Simulation summary

1. Au10Zn2Bi (P-1), neutral C interstitial, 26-atom cell, from the pure elements: HSE06 (remark: doubtful: it includes the strain energy of another functional's geometry) formation enthalpy 3.9 eV
2. intermetallic BaNiCu₂ (R3m, no. 160), neutral Cu-on-Ni antisite defect (Cu_{Ni}), 32-atom simulation cell, with respect to the elemental phases: SOGGA (remark: doubtful: it includes the strain energy of another functional's geometry) formation enthalpy 0.0 eV
3. intermetallic Ir₃PtGa₄ (P4/mmm, no. 123), neutral Ga-on-Pt antisite defect (Ga_{Pt}), 32-atom simulation cell, with respect to the elemental phases: r2SCAN+D3(BJ)-ATM+SOC (remark: doubtful: it includes the strain energy of another functional's geometry) formation enthalpy 2.0 eV
4. TiTaNb2N4 (P4mm), neutral N vacancy (next to 1 Nb, 1 Ta and 4 Ti), 32-atom cell, from the pure elements: r2SCAN+SOC formation enthalpy 2.7 eV